First-principles data

We ran DFT-PBEsol on the band of the bend of CH bonded to two C and Hf (the 2nd highest in wavenumber of 6 such; one mode per cell) at the reacting site after the step O-H* + HfCp(NMe2)3 → O-Hf(C5H5)(NMe2)2* + HNMe2 on α-cristobalite SiO2(101) with 4.9 single silanols per nm² (1.6 nm² cell) (remark: not checked against measurements; the product may have lower forms) and found that its out-of-plane IR intensity per cell is 0.0 km/mol. We ran DFT-PBEsol on the band of the symmetric Si-O stretch of O bonded to C and Si (mixed with the Si-C stretch of CH2 bonded to C and Si; one mode per cell) at the reacting site after the step Si-H* + Si(nPr)(OMe)3 → Si-Si(nPr)(OMe)2* + MeOH on Si(100)-(2×1), with one H on each dimer atom (1.2 nm² cell) (remark: not checked against measurements; the product may have lower forms; rough, from few k-points) and found that its infrared band strength per cell, summed over the two in-plane axes is 82 km/mol.